DFT results

formula  symmetry  system  method  remark  result
TaNbS5  I4mm  -  SevenNet-0 (machine-learned potential)  -  lowest optical phonon at the zone centre (negative if imaginary) -93.69 cm⁻¹
HfAlN  P31m  -  MACE-MPA-0 (machine-learned potential)  -  lowest optical phonon at the zone centre (negative if imaginary) 58.51 cm⁻¹
HfTa2Nb2C5  Imm2  -  PET-OMAD-S (machine-learned potential)  -  lowest optical phonon at the zone centre (negative if imaginary) 90.19 cm⁻¹
TiO2 (titania)  Pnma  -  DFT (PBEsol)  doubtful  lowest optical phonon at the zone centre (negative if imaginary) 32.11 cm⁻¹
GaAs (gallium(III) arsenide)  -  2D form  GFN1-xTB (tight binding)  -  lowest optical phonon at the zone centre (negative if imaginary) -64.65 cm⁻¹
Sn2GeSi  P3m1  under biaxial strain of +1.5% in the (0001) plane, other dimensions fixed  DFT-LDA  -  lowest optical phonon at the zone centre (negative if imaginary) 46.56 cm⁻¹
TaRuRhCo  Pmmm  -1.5% [010] uniaxial strain  DFT (PBEsol)  -  lowest optical phonon at the zone centre (negative if imaginary) 140.4 cm⁻¹
NiTe2  -  sheet  PET-OMat-S (machine-learned potential)  -  lowest optical phonon at the zone centre (negative if imaginary) 102.5 cm⁻¹
BiAsO4  Cmmm  -  SevenNet-l3i5 (machine-learned potential)  -  lowest optical phonon at the zone centre (negative if imaginary) 63.34 cm⁻¹
InNaO  P4/mmm  -  SevenNet-0 (machine-learned potential)  -  lowest optical phonon at the zone centre (negative if imaginary) 83.52 cm⁻¹
LaYO3  P3m1  -  DFT (PBEsol)  -  lowest optical phonon at the zone centre (negative if imaginary) 119.6 cm⁻¹; mean electronic relative permittivity 4.717; long-wavelength refractive index (mean over directions) 2.172; birefringence (extraordinary less ordinary index) -0.039
TaOs2Al  Fm-3m  in the unit cell of VOs2Al  DFT (PBEsol)  -  lowest optical phonon at the zone centre (negative if imaginary) 200.8 cm⁻¹
YSc4N5  I4/m  +1% biaxial strain in the (110) plane  DFT (PBEsol)  -  lowest optical phonon at the zone centre (negative if imaginary) 182.8 cm⁻¹
Cd4HgS5  P3m1  -  Stillinger-Weber (force field)  -  lowest optical phonon at the zone centre (negative if imaginary) 24.54 cm⁻¹
SiSn  P63mc  +1% biaxial strain in the (0001) plane, other dimensions held  GFN1-xTB (tight binding)  -  lowest optical phonon at the zone centre (negative if imaginary) 29.98 cm⁻¹
MgZnO2  R3m  (0001) biaxial strain, ε = +1.6%  DFT (PBEsol)  -  lowest optical phonon at the zone centre (negative if imaginary) 77.03 cm⁻¹; mean electronic relative permittivity 3.963; long-wavelength refractive index (mean over directions) 1.991